{"formula": "ordered In0.5Al0.5P0.5Sb0.5(11-20) surface", "sg": "R3m, No. 160", "case": "4.3 Å thick film", "xc": "PW91", "ionization potential (IP) [eV]": 5.22}